Computed values

Formula; Symmetry; Case; Theory; ΔE_f [eV atom⁻¹]
CsCdSb; No. 63; -; HSEsol; -0.45
Tl2ZrF6; No. 164; -; r2SCAN; -3.14
Ra2TiTcO6; Amm2; -; r2SCAN+rVV10; -2.88
NaFe2O3; C2; -; r2SCAN+U; -1.65
RhPdSi; No. 62; -; r2SCAN; -0.75
Mn2V2O7; No. 162; -; r2SCAN+U; -2.31
CuWCl6; R3; -; r2SCAN+rVV10; -0.98
KMnCrSe2; P42/mmc; -; r2SCAN; -0.99
SrZnSbF; No. 129; -; PBE; -1.78
Sr2AlOsO6; No. 65; -; r2SCAN; -2.59
BaMnRuP2; No. 123; -; r2SCAN; -1.06
TiRhP; No. 62; nonmagnetic calculation; r2SCAN; -1.25